{"compound": "amorphous In-Ga-Zn oxide (In:Ga:Zn = 3:2:1)", "system": "H atom (neighbours Ga at 1.59 Å (which has 3 O), In at 2.26 Å (6 O); nearest O at 2.35 and 2.47 Å) at interstitial H (charge -1; as H on metal; nearest metals Ga at 1.6 Å, In at 2.3 Å, Zn at 2.7 Å, In at 2.8 Å and In at 3.3 Å)", "method": "DFT-r2SCAN", "remark": "such values missed their lab check, which had only other elements; a learned potential made the glass; usually not the lowest form at this charge", "C_Q(²H) [MHz]": 0.063, "quadrupolar asymmetry parameter ηQ": 0.22}
{"compound": "amorphous Ga-Zn oxide (Ga:Zn = 1:1)", "system": "H atom (neighbours Ga at 1.60 Å (which has 3 O), Zn at 1.73 Å (3 O); nearest O at 2.68 and 2.75 Å) at an O vacancy holding one H (charge +1; as H on metal; the missing O was bonded to 2 Ga and 1 Zn; nearest metals Ga at 1.6 Å, Ga at 2.0 Å, Zn at 2.5 Å, Zn at 3.1 Å and Zn at 3.3 Å)", "method": "HSE06 on r²SCAN geometries", "remark": "such values missed their lab check, which had only other elements; a learned potential made the glass", "C_Q(²H) [MHz]": 0.080, "quadrupolar asymmetry parameter ηQ": 0.34}
{"compound": "amorphous In-Zn oxide (In:Zn = 1:2)", "system": "H atom (of a hydroxyl; nearest O at 0.987 and 1.78 Å; its O has Zn at 2.00 Å (which has 5 O), In at 2.15 Å (5 O)) at an O vacancy holding two H (charge +2; as one H on metal and a hydroxyl; the missing O was bonded to 2 In and 1 Zn; nearest metals Zn at 1.9 Å, In at 2.0 Å, In at 2.0 Å, In at 3.2 Å and Zn at 3.9 Å)", "method": "DFT-r2SCAN", "remark": "such values missed their lab check, which had only other elements; a learned potential made the glass", "C_Q(²H) [MHz]": 0.227, "quadrupolar asymmetry parameter ηQ": 0.01}
{"compound": "a-InGaZnO (In:Ga:Zn = 2:1:1)", "system": "H atom (of a hydroxyl; nearest O at 0.977 and 1.73 Å; its O has Ga at 1.91 Å (which has 5 O), Zn at 2.15 Å (4 O)) at interstitial H (charge -1; as a hydroxyl; nearest metals Ga at 2.4 Å, In at 2.5 Å, Ga at 2.7 Å, Zn at 2.7 Å and In at 2.7 Å)", "method": "LAK on r²SCAN geometries", "remark": "such values missed their lab check, which had only other elements; a learned potential made the glass; metals trap two of the electrons, and in HSE06 such forms are almost never as stable as charge +1; includes a lasting rearrangement of the glass", "C_Q(²H) [MHz]": 0.239, "quadrupolar asymmetry parameter ηQ": 0.07}
{"compound": "amorphous In-Ga-Zn oxide (In:Ga:Zn = 5:1:3)", "system": "H atom (neighbours Zn at 1.62 Å (which has 3 O), Zn at 1.72 Å (3 O); nearest O at 2.51 and 2.53 Å) at an O vacancy holding one H (charge -1; as H on metal; the missing O was bonded to 2 In and 2 Zn; nearest metals In at 1.7 Å, In at 2.0 Å, Zn at 2.3 Å, Zn at 2.9 Å and Ga at 3.6 Å)", "method": "DFT-r2SCAN", "remark": "such values missed their lab check, which had only other elements; a learned potential made the glass; it may ionize in a larger cell; metals trap two of the electrons, and in HSE06 such forms are almost never as stable as charge +1", "C_Q(²H) [MHz]": 0.057, "quadrupolar asymmetry parameter ηQ": 0.52}
{"compound": "a-InGaZnO (In:Ga:Zn = 2:3:1)", "system": "H atom (neighbours Ga at 1.58 Å (which has 4 O), In at 2.26 Å (4 O); nearest O at 2.52 and 2.57 Å) at an O vacancy holding two H (charge +2; as one H on metal and a hydroxyl; the missing O was bonded to 2 In and 2 Ga; nearest metals Ga at 1.9 Å, Ga at 2.4 Å, In at 2.5 Å, In at 3.0 Å and In at 3.4 Å)", "method": "LAK on r²SCAN geometries", "remark": "such values missed their lab check, which had only other elements; a learned potential made the glass", "C_Q(²H) [MHz]": 0.076, "quadrupolar asymmetry parameter ηQ": 0.11}
{"compound": "amorphous gallium zinc oxide with an atomic Ga:Zn ratio of 2:1", "system": "H atom (neighbours Ga at 1.65 Å (which has 3 O), Zn at 1.84 Å (3 O); nearest O at 2.59 and 2.71 Å) at an O vacancy holding one H (charge +1; as H on metal; the missing O was bonded to 2 Ga and 1 Zn; nearest metals Zn at 1.9 Å, Ga at 2.0 Å, Ga at 2.5 Å, Ga at 3.1 Å and Ga at 3.2 Å)", "method": "DFT-r2SCAN", "remark": "such values missed their lab check, which had only other elements; a learned potential made the glass", "C_Q(²H) [MHz]": 0.062, "quadrupolar asymmetry parameter ηQ": 0.32}
{"compound": "a-InGaZnO (In:Ga:Zn = 3:1:1)", "system": "H atom (neighbours Ga at 1.58 Å (which has 4 O); nearest O at 2.61 and 2.63 Å) at an O vacancy holding one H (charge +1; as H on metal; the missing O was bonded to 1 In and 2 Ga; nearest metals Ga at 1.9 Å, Ga at 2.2 Å, In at 2.8 Å, In at 3.4 Å and In at 3.5 Å)", "method": "LAK on r²SCAN geometries", "remark": "such values missed their lab check, which had only other elements; a learned potential made the glass", "C_Q(²H) [MHz]": 0.075, "quadrupolar asymmetry parameter ηQ": 0.17}
{"compound": "amorphous gallium zinc oxide with an atomic Ga:Zn ratio of 5:1", "system": "H atom (of a hydroxyl; nearest O at 0.967 and 2.42 Å; its O has Ga at 2.01 Å (which has 5 O), Ga at 2.11 Å (5 O), Zn at 2.19 Å (4 O)) at interstitial H (charge -1; as a hydroxyl; nearest metals Ga at 2.5 Å, Zn at 2.6 Å, Ga at 2.7 Å, Zn at 2.8 Å and Ga at 3.0 Å)", "method": "DFT-r2SCAN", "remark": "such values missed their lab check, which had only other elements; a learned potential made the glass; metals trap two of the electrons", "C_Q(²H) [MHz]": 0.295, "quadrupolar asymmetry parameter ηQ": 0.01}
{"compound": "amorphous indium zinc oxide with an atomic In:Zn ratio of 1:5", "system": "H atom (of a hydroxyl; nearest O at 0.997 and 1.73 Å; its O has Zn at 1.99 Å (which has 4 O), Zn at 2.15 Å (4 O), Zn at 2.18 Å (5 O)) at interstitial H (charge +1; as a hydroxyl; nearest metals Zn at 2.2 Å, Zn at 2.4 Å, Zn at 2.6 Å, Zn at 2.7 Å and In at 2.8 Å)", "method": "DFT-r2SCAN", "remark": "such values missed their lab check, which had only other elements; a learned potential made the glass", "C_Q(²H) [MHz]": 0.204, "quadrupolar asymmetry parameter ηQ": 0.04}
{"compound": "a-InGaZnO (In:Ga:Zn = 10:1:1)", "system": "H atom (neighbours Ga at 1.55 Å (which has 3 O); nearest O at 2.75 and 2.77 Å) at an O vacancy holding one H (charge -1; as H on metal; the missing O was bonded to 2 In and 1 Ga; nearest metals In at 1.6 Å, In at 2.1 Å, Ga at 2.4 Å, Zn at 3.6 Å and In at 3.9 Å)", "method": "LAK on r²SCAN geometries", "remark": "such values missed their lab check, which had only other elements; a learned potential made the glass; it may ionize in a larger cell; metals trap two of the electrons, and in HSE06 such forms are almost never as stable as charge +1", "C_Q(²H) [MHz]": 0.080, "quadrupolar asymmetry parameter ηQ": 0.01}
{"compound": "amorphous gallium zinc oxide with an atomic Ga:Zn ratio of 1:2", "system": "H atom (neighbours Ga at 1.62 Å (which has 3 O), Zn at 1.94 Å (3 O); nearest O at 2.70 and 2.74 Å) at an O vacancy holding one H (charge -1; as H on metal; the missing O was bonded to 1 Ga and 3 Zn; nearest metals Ga at 1.8 Å, Zn at 2.1 Å, Zn at 2.2 Å, Zn at 2.8 Å and Zn at 3.2 Å)", "method": "DFT-r2SCAN", "remark": "such values missed their lab check, which had only other elements; a learned potential made the glass; metals trap two of the electrons, and in HSE06 such forms are almost never as stable as charge +1", "C_Q(²H) [MHz]": 0.070, "quadrupolar asymmetry parameter ηQ": 0.17}